Calculated properties

When S substituting for N in Sr₇GeN₆ (No. 60) (Wyckoff position 8d at (0.17, 0.09, 1.0)) is calculated with HSE06 hybrid DFT, the (+/0) thermodynamic transition level above the valence band edge is 2.14 eV and the donor ionization energy (+/0) is 0.01 eV.
When the random-alloy phase of TiₓCr₁₋ₓRh₃ (x = 0.5) (No. 221) is calculated with r2SCAN meta-GGA, the ΔE_mix is 15.2 meV atom⁻¹, the Ω (regular solution model) is 0.243 eV per shared site, the net spin moment m_s is 0.00 Bohr magnetons per atom, the density is 10.81 g/cm^3 and the excess volume relative to Vegard's law is 0.2 %.